Simulation summary

| Crystal | System | Method | Remark | Result |
|---|---|---|---|---|
| polar orthorhombic HfO₂ (space group 29) with cation-site Ba at 6.25% and compensating O vacancies on 3.12% of the O sublattice | (111)-oriented film, ε = +2% (biaxial), one Hf₃₀Ba₂O₆₂ special quasirandom structure, monodomain, x1 along the long cell axis, x3 along P referenced to fluorite | r²SCAN+rVV10 | not checked against measurements; functionals disagree widely | out-of-plane d33,f of a substrate-clamped film 2.96 pm/V |
| polar orthorhombic (Pca21) HfO2 with Sc on 12.5% of the cation sites and compensating vacancies on 3.12% of the O sites | (001) film at 0% biaxial strain, one quasi-random Hf28Sc4O62 cell, single domain, axis 1 the long one and 3 along the polarization as counted from fluorite | r²SCAN+rVV10 | not checked against measurements | out-of-plane d33,f of a substrate-clamped film -2.35 pm/V |
| Pca21-phase Hf₀.₅Zr₀.₅O₂ doped with 6.25% Al and 3.12% Ti (cation-site basis) and containing 1.56% compensating O vacancies (O-site basis) | mechanically free, single Zr₁₅Hf₁₄Al₂TiO₆₃ SQS, monodomain, long axis as 1, polarization as 3, sign of P taken from the fluorite reference | r²SCAN+rVV10 | not checked against measurements | d33,f with in-plane substrate clamping, along c -4.55 pm/V |